[DFT (r2SCAN)] amorphous Ga-Zn mixed oxide with a molar Ga-to-Zn ratio of 5:1, O atom (bonded to 2 Ga and 2 Zn; 3.34 Å from the defect) at an O vacancy (charge 0; the missing O was bonded to 3 Ga; nearest metals Ga at 1.6 Å, Ga at 1.7 Å, Ga at 2.3 Å, Ga at 3.2 Å and Ga at 3.3 Å) (remark: not checked against measurements; a learned potential made the glass; includes a lasting rearrangement of the glass; with the core hole its sign may differ): O 1s binding energy shift in the initial-state approximation, relative to the O mean in the pristine film = 0.20 eV, ΔEB(O 1s, initial state) with respect to the same site in the defect-free cell = -0.20 eV
[DFT (r2SCAN)] In-Ga-Zn oxide (amorphous, 2:1:3 metal atomic ratio), O atom (bonded to 1 In, 1 Ga and 1 Zn; 3.04 Å from the defect) at an O vacancy (charge +2; the missing O was bonded to 2 Ga and 2 Zn; nearest metals Ga at 2.1 Å, Zn at 2.2 Å, Zn at 2.4 Å, Ga at 2.4 Å and Zn at 3.2 Å) (remark: not checked against measurements; a learned potential made the glass; without the cell's charged background, about 0.2 eV higher per unit of positive charge; with the core hole its sign may differ): O 1s binding energy shift in the initial-state approximation, relative to the O mean in the pristine film = -0.26 eV, ΔEB(O 1s, initial state) with respect to the same site in the defect-free cell = 0.06 eV
[DFT (r2SCAN)] amorphous In-Ga oxide (In:Ga = 3:1), O atom (bonded to 4 In; 3.90 Å from the defect) at an O vacancy (charge +2; the missing O was bonded to 4 In; nearest metals In at 2.5 Å, In at 2.6 Å, In at 2.7 Å, In at 2.8 Å and Ga at 2.9 Å) (remark: not checked against measurements; a learned potential made the glass; without the cell's charged background, about 0.2 eV higher per unit of positive charge; with the core hole its sign may differ): O 1s binding energy shift in the initial-state approximation, relative to the O mean in the pristine film = 0.20 eV, ΔEB(O 1s, initial state) with respect to the same site in the defect-free cell = -0.07 eV
[DFT (r2SCAN)] In-Ga-Zn oxide (amorphous, 1:2:1 metal atomic ratio), O atom (bonded to 2 Ga and 1 Zn; 1.91 Å from the defect) at interstitial H (charge -1; as a hydroxyl; nearest metals Zn at 2.3 Å, Zn at 2.4 Å, Ga at 2.6 Å, Zn at 2.8 Å and Ga at 3.1 Å) (remark: not checked against measurements; a learned potential made the glass; metals trap two of the electrons, and in HSE06 such forms are almost never as stable as charge +1; without the cell's charged background, about 0.2 eV higher per unit of positive charge; with the core hole its sign may differ): O 1s binding energy shift in the initial-state approximation, relative to the O mean in the pristine film = -0.02 eV, ΔEB(O 1s, initial state) with respect to the same site in the defect-free cell = 0.10 eV
[DFT (r2SCAN)] amorphous In-Zn oxide (In:Zn = 1:1), O atom (bonded to 2 In and 2 Zn; 2.97 Å from the defect) at an O vacancy (charge 0; the missing O was bonded to 1 In and 2 Zn; nearest metals In at 1.2 Å, Zn at 1.8 Å, Zn at 1.8 Å, In at 3.4 Å and Zn at 3.5 Å) (remark: not checked against measurements; a learned potential made the glass; with the core hole its sign may differ): O 1s binding energy shift in the initial-state approximation, relative to the O mean in the pristine film = 0.19 eV, ΔEB(O 1s, initial state) with respect to the same site in the defect-free cell = 0.12 eV
[DFT (r2SCAN)] amorphous In-Zn mixed oxide with a molar In-to-Zn ratio of 2:1, O atom (bonded to 4 In; to 3 In and 1 Zn without the defect; 2.11 Å from the defect) at an O vacancy holding one H (charge -1; as H on metal; the missing O was bonded to 2 In and 2 Zn; nearest metals Zn at 2.1 Å, Zn at 2.2 Å, In at 2.5 Å, In at 2.5 Å and In at 3.2 Å) (remark: not checked against measurements; a learned potential made the glass; the structure isn't a minimum in HSE06; it may ionize in a larger cell; metals trap two of the electrons, and in HSE06 such forms are almost never as stable as charge +1; includes a lasting rearrangement of the glass; without the cell's charged background, about 0.2 eV higher per unit of positive charge; with the core hole its sign may differ): O 1s binding energy shift in the initial-state approximation, relative to the O mean in the pristine film = 0.17 eV, ΔEB(O 1s, initial state) with respect to the same site in the defect-free cell = 0.56 eV
[DFT (r2SCAN)] amorphous In-Ga-Zn oxide (In:Ga:Zn = 1:4:1), O atom (bonded to 2 Ga and 1 Zn; 3.79 Å from the defect) at an O vacancy (charge 0; the missing O was bonded to 3 Ga; nearest metals Ga at 1.2 Å, Ga at 1.7 Å, Ga at 3.0 Å, Zn at 3.1 Å and Ga at 3.5 Å) (remark: not checked against measurements; a learned potential made the glass; with the core hole its sign may differ): O 1s binding energy shift in the initial-state approximation, relative to the O mean in the pristine film = 0.26 eV, ΔEB(O 1s, initial state) with respect to the same site in the defect-free cell = -0.13 eV
[DFT (r2SCAN)] amorphous In-Ga mixed oxide with a molar In-to-Ga ratio of 2:1, O atom (bonded to 3 In; 2.95 Å from the defect) at an O vacancy holding one H (charge +1; as H on metal; the missing O was bonded to 2 In and 1 Ga; nearest metals Ga at 1.9 Å, In at 2.1 Å, In at 2.7 Å, In at 3.3 Å and In at 3.5 Å) (remark: not checked against measurements; a learned potential made the glass; without the cell's charged background, about 0.2 eV higher per unit of positive charge; with the core hole its sign may differ): O 1s binding energy shift in the initial-state approximation, relative to the O mean in the pristine film = 0.11 eV, ΔEB(O 1s, initial state) with respect to the same site in the defect-free cell = 0.20 eV
[DFT (r2SCAN)] Ga2O3 (amorphous), O atom (bonded to 3 Ga; 2.84 Å from the defect) at an O vacancy (charge +2; the missing O was bonded to 3 Ga; nearest metals Ga at 2.2 Å, Ga at 2.5 Å, Ga at 2.5 Å, Ga at 3.0 Å and Ga at 3.6 Å) (remark: not checked against measurements; a learned potential made the glass; without the cell's charged background, about 0.2 eV higher per unit of positive charge; with the core hole its sign may differ): O 1s binding energy shift in the initial-state approximation, relative to the O mean in the pristine film = 0.77 eV, ΔEB(O 1s, initial state) with respect to the same site in the defect-free cell = 0.12 eV
[DFT (r2SCAN)] amorphous In-Zn mixed oxide with a molar In-to-Zn ratio of 1:3, O atom (bonded to 1 In and 3 Zn; 2.41 Å from the defect) at interstitial H (charge -1; as H on metal; nearest metals Zn at 1.6 Å, Zn at 1.7 Å, In at 3.0 Å, Zn at 3.0 Å and In at 3.1 Å) (remark: not checked against measurements; a learned potential made the glass; the structure isn't a minimum in HSE06; usually not the lowest form at this charge; without the cell's charged background, about 0.2 eV higher per unit of positive charge; with the core hole its sign may differ): O 1s binding energy shift in the initial-state approximation, relative to the O mean in the pristine film = -0.37 eV, ΔEB(O 1s, initial state) with respect to the same site in the defect-free cell = -0.32 eV
[DFT (r2SCAN)] In-Ga-Zn oxide (amorphous, 1:1:2 metal atomic ratio), O atom (bonded to 2 In and 2 Ga; 3.94 Å from the defect) at an O vacancy with one H 2.1 Å away (charge -1; as H on metal; the missing O was bonded to 1 Ga and 3 Zn; the metals nearest to the vacant site are Ga at 1.5 Å, Zn at 1.7 Å, Zn at 1.8 Å, Zn at 2.0 Å and Zn at 3.3 Å) (remark: not checked against measurements; a learned potential made the glass; it may ionize in a larger cell; metals trap two of the electrons, and in HSE06 such forms are almost never as stable as charge +1; without the cell's charged background, about 0.2 eV higher per unit of positive charge; with the core hole its sign may differ): O 1s binding energy shift in the initial-state approximation, relative to the O mean in the pristine film = 0.57 eV, ΔEB(O 1s, initial state) with respect to the same site in the defect-free cell = 0.01 eV
[DFT (r2SCAN)] In-Ga-Zn oxide (amorphous, 10:1:1 metal atomic ratio), O atom (bonded to 3 In and 1 Zn; 2.57 Å from the defect) at interstitial H (charge -1; as H on metal; nearest metals In at 1.9 Å, In at 2.0 Å, Zn at 2.5 Å, In at 3.0 Å and In at 3.6 Å) (remark: not checked against measurements; a learned potential made the glass; usually not the lowest form at this charge; without the cell's charged background, about 0.2 eV higher per unit of positive charge; with the core hole its sign may differ): O 1s binding energy shift in the initial-state approximation, relative to the O mean in the pristine film = -0.20 eV, ΔEB(O 1s, initial state) with respect to the same site in the defect-free cell = -0.25 eV
[DFT (r2SCAN)] amorphous Ga-Zn mixed oxide with a molar Ga-to-Zn ratio of 2:1, O atom (bonded to 3 Ga; 3.96 Å from the defect) at an O vacancy (charge +2; the missing O was bonded to 2 Ga and 2 Zn; nearest metals Ga at 2.1 Å, Zn at 2.2 Å, Ga at 2.4 Å, Ga at 3.5 Å and Zn at 3.5 Å) (remark: not checked against measurements; a learned potential made the glass; includes a lasting rearrangement of the glass; without the cell's charged background, about 0.2 eV higher per unit of positive charge; with the core hole its sign may differ): O 1s binding energy shift in the initial-state approximation, relative to the O mean in the pristine film = 0.46 eV, ΔEB(O 1s, initial state) with respect to the same site in the defect-free cell = -0.20 eV
[DFT (r2SCAN)] InGaZnO4 (amorphous), O atom (bonded to 2 In, 1 Ga and 1 Zn; 3.23 Å from the defect) at an O vacancy holding one H (charge -1; as H on metal; the missing O was bonded to 1 Ga and 3 Zn; nearest metals Zn at 1.6 Å, Zn at 1.8 Å, Ga at 1.9 Å, Zn at 2.0 Å and In at 3.4 Å) (remark: not checked against measurements; a learned potential made the glass; metals trap two of the electrons, and in HSE06 such forms are almost never as stable as charge +1; without the cell's charged background, about 0.2 eV higher per unit of positive charge; with the core hole its sign may differ): O 1s binding energy shift in the initial-state approximation, relative to the O mean in the pristine film = 0.09 eV, ΔEB(O 1s, initial state) with respect to the same site in the defect-free cell = -0.28 eV
[DFT (r2SCAN)] amorphous In2O3, interstitial H (charge -1) (remark: not checked against measurements; a learned potential made the glass; without the cell's charged background, about 0.2 eV higher per unit of positive charge; with the core hole its sign may differ; some sites aren't minima in HSE06; some sites include a lasting rearrangement of the glass; most sites probably have a lower form): site-averaged initial-state chemical shift of the O 1s binding energy (mean for neighbouring O atoms up to 4 Å from the defect, relative to their own defect-free values, 28 defect sites) = -0.09 eV, lowest of 28 per-site averages of the initial-state O 1s XPS binding energy shift for oxygen within 4 Å of the defect, with respect to the same atoms in its absence = -0.22 eV, initial-state O 1s binding energy shift (averaged over O atoms within 4 Å of the defect, relative to the same atoms in the defect-free structure, maximum of 28 sites) = 0.02 eV
[DFT (r2SCAN)] In-Ga-Zn oxide (amorphous, 2:3:1 metal atomic ratio), O atom (bonded to 3 In and 1 Zn; 3.14 Å from the defect) at an O vacancy (charge +2; the missing O was bonded to 1 In and 2 Ga; nearest metals Ga at 2.4 Å, In at 2.5 Å, Ga at 3.4 Å, In at 3.4 Å and Ga at 3.4 Å) (remark: not checked against measurements; a learned potential made the glass; includes a lasting rearrangement of the glass; without the cell's charged background, about 0.2 eV higher per unit of positive charge; with the core hole its sign may differ): O 1s binding energy shift in the initial-state approximation, relative to the O mean in the pristine film = -0.13 eV, ΔEB(O 1s, initial state) with respect to the same site in the defect-free cell = 0.04 eV
[DFT (r2SCAN)] amorphous In-Ga-Zn oxide (In:Ga:Zn = 1:3:6), O atom (bonded to 4 Zn; 3.33 Å from the defect) at an O vacancy (charge +2; the missing O was bonded to 1 In, 1 Ga and 2 Zn; nearest metals Ga at 2.2 Å, Zn at 2.2 Å, Zn at 2.3 Å, In at 2.5 Å and Zn at 2.9 Å) (remark: not checked against measurements; a learned potential made the glass; without the cell's charged background, about 0.2 eV higher per unit of positive charge; with the core hole its sign may differ): O 1s binding energy shift in the initial-state approximation, relative to the O mean in the pristine film = -0.13 eV, ΔEB(O 1s, initial state) with respect to the same site in the defect-free cell = 0.18 eV
[DFT (r2SCAN)] In-Ga-Zn oxide (amorphous, 3:1:1 metal atomic ratio), O atom (bonded to 3 In and 1 Zn; 2.99 Å from the defect) at an O vacancy (charge +2; the missing O was bonded to 1 In and 2 Ga; nearest metals Ga at 2.1 Å, Ga at 2.2 Å, In at 2.8 Å, In at 3.4 Å and In at 3.5 Å) (remark: not checked against measurements; a learned potential made the glass; without the cell's charged background, about 0.2 eV higher per unit of positive charge; with the core hole its sign may differ): O 1s binding energy shift in the initial-state approximation, relative to the O mean in the pristine film = 0.12 eV, ΔEB(O 1s, initial state) with respect to the same site in the defect-free cell = 0.25 eV
[DFT (r2SCAN)] amorphous Ga-Zn mixed oxide with a molar Ga-to-Zn ratio of 1:1, O atom (bonded to 2 Ga and 1 Zn; 3.58 Å from the defect) at an O vacancy (charge +2; the missing O was bonded to 2 Ga and 1 Zn; nearest metals Ga at 1.6 Å, Ga at 2.0 Å, Zn at 2.0 Å, Zn at 3.0 Å and Zn at 3.4 Å) (remark: not checked against measurements; a learned potential made the glass; includes a lasting rearrangement of the glass; without the cell's charged background, about 0.2 eV higher per unit of positive charge; with the core hole its sign may differ): O 1s binding energy shift in the initial-state approximation, relative to the O mean in the pristine film = 0.05 eV, ΔEB(O 1s, initial state) with respect to the same site in the defect-free cell = 0.02 eV
[DFT (r2SCAN)] amorphous Ga-Zn mixed oxide with a molar Ga-to-Zn ratio of 1:2, O atom (bonded to 4 Zn; 3.99 Å from the defect) at interstitial H (charge -1; as H on metal; nearest metals Zn at 1.6 Å, Zn at 1.7 Å, Ga at 2.5 Å, Zn at 2.9 Å and Zn at 2.9 Å) (remark: not checked against measurements; a learned potential made the glass; usually not the lowest form at this charge; includes a lasting rearrangement of the glass; without the cell's charged background, about 0.2 eV higher per unit of positive charge; with the core hole its sign may differ): O 1s binding energy shift in the initial-state approximation, relative to the O mean in the pristine film = -0.10 eV, ΔEB(O 1s, initial state) with respect to the same site in the defect-free cell = -0.08 eV
[DFT (r2SCAN)] amorphous In-Zn mixed oxide with a molar In-to-Zn ratio of 1:5, O atom (bonded to 4 Zn; 3.76 Å from the defect) at interstitial H (charge -1; as a hydroxyl; nearest metals Zn at 2.4 Å, Zn at 2.4 Å, Zn at 2.4 Å, Zn at 2.6 Å and Zn at 2.7 Å) (remark: not checked against measurements; a learned potential made the glass; metals trap two of the electrons, and in HSE06 such forms are almost never as stable as charge +1; includes a lasting rearrangement of the glass; without the cell's charged background, about 0.2 eV higher per unit of positive charge; with the core hole its sign may differ): O 1s binding energy shift in the initial-state approximation, relative to the O mean in the pristine film = 0.03 eV, ΔEB(O 1s, initial state) with respect to the same site in the defect-free cell = 0.06 eV
[DFT (r2SCAN)] In-Ga-Zn oxide (amorphous, 5:1:6 metal atomic ratio), O atom (bonded to 2 In and 2 Zn; 2.81 Å from the defect) at an O vacancy holding one H (charge -1; as H on metal; the missing O was bonded to 2 In and 2 Zn; nearest metals Zn at 1.8 Å, In at 1.9 Å, In at 1.9 Å, Zn at 2.5 Å and Zn at 3.1 Å) (remark: not checked against measurements; a learned potential made the glass; the structure isn't a minimum in HSE06; metals trap two of the electrons, and in HSE06 such forms are almost never as stable as charge +1; without the cell's charged background, about 0.2 eV higher per unit of positive charge; with the core hole its sign may differ): O 1s binding energy shift in the initial-state approximation, relative to the O mean in the pristine film = 0.53 eV, ΔEB(O 1s, initial state) with respect to the same site in the defect-free cell = -0.13 eV
[DFT (r2SCAN)] amorphous In-Zn mixed oxide with a molar In-to-Zn ratio of 1:2, O atom (bonded to 2 In and 2 Zn; 2.83 Å from the defect) (the higher in shift of 2 such) at an O vacancy holding one H (charge -1; as H on metal; the missing O was bonded to 1 In and 3 Zn; nearest metals Zn at 1.9 Å, Zn at 2.1 Å, In at 2.3 Å, Zn at 2.4 Å and Zn at 2.8 Å) (remark: not checked against measurements; a learned potential made the glass; it may ionize in a larger cell; metals trap two of the electrons, and in HSE06 such forms are almost never as stable as charge +1; without the cell's charged background, about 0.2 eV higher per unit of positive charge; with the core hole its sign may differ): O 1s binding energy shift in the initial-state approximation, relative to the O mean in the pristine film = 0.77 eV, ΔEB(O 1s, initial state) with respect to the same site in the defect-free cell = 0.15 eV
[DFT (r2SCAN)] amorphous In-Ga oxide (In:Ga = 1:5), O atom (bonded to 1 In and 2 Ga; 2.80 Å from the defect) at interstitial H (charge -1; as a hydroxyl; nearest metals Ga at 2.2 Å, Ga at 2.3 Å, Ga at 2.3 Å, Ga at 2.6 Å and Ga at 2.7 Å) (remark: not checked against measurements; a learned potential made the glass; metals trap two of the electrons, and in HSE06 such forms are almost never as stable as charge +1; includes a lasting rearrangement of the glass; without the cell's charged background, about 0.2 eV higher per unit of positive charge; with the core hole its sign may differ): O 1s binding energy shift in the initial-state approximation, relative to the O mean in the pristine film = -0.47 eV, ΔEB(O 1s, initial state) with respect to the same site in the defect-free cell = -0.44 eV
[DFT (r2SCAN)] amorphous In-Ga oxide (In:Ga = 1:1), O atom (bonded to 2 In and 2 Ga; 2.79 Å from the defect) at an O vacancy with one H 3.2 Å away (charge -1; as H on metal; the missing O was bonded to 1 In and 2 Ga; the metals nearest to the vacant site are In at 1.7 Å, Ga at 1.7 Å, Ga at 2.2 Å, Ga at 2.6 Å and Ga at 3.5 Å) (remark: not checked against measurements; a learned potential made the glass; metals trap two of the electrons, and in HSE06 such forms are almost never as stable as charge +1; includes a lasting rearrangement of the glass; without the cell's charged background, about 0.2 eV higher per unit of positive charge; with the core hole its sign may differ): O 1s binding energy shift in the initial-state approximation, relative to the O mean in the pristine film = -0.04 eV, ΔEB(O 1s, initial state) with respect to the same site in the defect-free cell = 0.12 eV
[DFT (r2SCAN)] amorphous In-Ga oxide (In:Ga = 1:2), O atom (bonded to 3 Ga; 2.69 Å from the defect) at an O vacancy (charge +2; the missing O was bonded to 2 In and 1 Ga; nearest metals In at 2.1 Å, Ga at 2.2 Å, In at 2.5 Å, In at 2.9 Å and In at 3.1 Å) (remark: not checked against measurements; a learned potential made the glass; includes a lasting rearrangement of the glass; without the cell's charged background, about 0.2 eV higher per unit of positive charge; with the core hole its sign may differ): O 1s binding energy shift in the initial-state approximation, relative to the O mean in the pristine film = 0.51 eV, ΔEB(O 1s, initial state) with respect to the same site in the defect-free cell = 0.32 eV
[DFT (r2SCAN)] In-Ga-Zn oxide (amorphous, 1:1:4 metal atomic ratio), O atom (bonded to 2 Ga and 1 Zn; 2.80 Å from the defect) at an O vacancy holding one H (charge +1; as H on metal; the missing O was bonded to 1 In, 1 Ga and 2 Zn; nearest metals Ga at 1.8 Å, Zn at 2.0 Å, In at 2.5 Å, Zn at 2.6 Å and Ga at 3.2 Å) (remark: not checked against measurements; a learned potential made the glass; without the cell's charged background, about 0.2 eV higher per unit of positive charge; with the core hole its sign may differ): O 1s binding energy shift in the initial-state approximation, relative to the O mean in the pristine film = -0.01 eV, ΔEB(O 1s, initial state) with respect to the same site in the defect-free cell = 0.17 eV
[DFT (r2SCAN)] In-Ga-Zn oxide (amorphous, 4:1:1 metal atomic ratio), O atom (bonded to 3 In; 3.13 Å from the defect) at an O vacancy (charge +2; the missing O was bonded to 2 In and 1 Ga; nearest metals In at 2.3 Å, Ga at 2.6 Å, In at 2.8 Å, Zn at 3.0 Å and In at 3.8 Å) (remark: not checked against measurements; a learned potential made the glass; without the cell's charged background, about 0.2 eV higher per unit of positive charge; with the core hole its sign may differ): O 1s binding energy shift in the initial-state approximation, relative to the O mean in the pristine film = -0.30 eV, ΔEB(O 1s, initial state) with respect to the same site in the defect-free cell = 0.21 eV
[DFT (r2SCAN)] amorphous In-Ga-Zn oxide (In:Ga:Zn = 5:1:3), O atom (bonded to 1 In and 2 Ga; 3.24 Å from the defect) at an O vacancy (charge 0; the missing O was bonded to 2 In, 1 Ga and 1 Zn; nearest metals In at 1.7 Å, In at 1.9 Å, Zn at 2.6 Å, Ga at 3.2 Å and Ga at 3.3 Å) (remark: not checked against measurements; a learned potential made the glass; with the core hole its sign may differ): O 1s binding energy shift in the initial-state approximation, relative to the O mean in the pristine film = 0.67 eV, ΔEB(O 1s, initial state) with respect to the same site in the defect-free cell = 0.07 eV
[DFT (r2SCAN)] amorphous In-Ga-Zn oxide (In:Ga:Zn = 1:3:2), O atom (neighbours Ga at 1.89 Å (which has 4 O), Zn at 1.93 Å (3 O), Ga at 1.96 Å (5 O); 2.99 Å from the defect) at an O vacancy (charge 0; the missing O was bonded to 2 Ga and 1 Zn; nearest metals Ga at 1.5 Å, Ga at 1.6 Å, Zn at 1.9 Å, Ga at 3.5 Å and Zn at 3.5 Å) (remark: not checked against measurements; a learned potential made the glass; with the core hole its sign may differ): O 1s binding energy shift in the initial-state approximation, relative to the O mean in the pristine film = 0.01 eV, ΔEB(O 1s, initial state) with respect to the same site in the defect-free cell = 0.26 eV
[DFT (r2SCAN)] In-Ga-Zn oxide (amorphous, 3:1:2 metal atomic ratio), O atom (bonded to 1 In, 1 Ga and 2 Zn; 2.94 Å from the defect) at interstitial H (charge +1; as a hydroxyl; nearest metals In at 2.5 Å, Ga at 2.5 Å, In at 2.6 Å, In at 2.7 Å and Zn at 2.8 Å) (remark: not checked against measurements; a learned potential made the glass; without the cell's charged background, about 0.2 eV higher per unit of positive charge; with the core hole its sign may differ): O 1s binding energy shift in the initial-state approximation, relative to the O mean in the pristine film = -0.20 eV, ΔEB(O 1s, initial state) with respect to the same site in the defect-free cell = -0.01 eV
[DFT (r2SCAN)] In-Ga-Zn oxide (amorphous, 2:1:1 metal atomic ratio), O atom (bonded to 1 In, 1 Ga and 1 Zn; 2.63 Å from the defect) at an O vacancy (charge +2; the missing O was bonded to 3 In and 1 Zn; nearest metals In at 2.2 Å, In at 2.4 Å, In at 2.4 Å, Zn at 2.9 Å and Ga at 3.5 Å) (remark: not checked against measurements; a learned potential made the glass; includes a lasting rearrangement of the glass; without the cell's charged background, about 0.2 eV higher per unit of positive charge; with the core hole its sign may differ): O 1s binding energy shift in the initial-state approximation, relative to the O mean in the pristine film = -0.04 eV, ΔEB(O 1s, initial state) with respect to the same site in the defect-free cell = 0.31 eV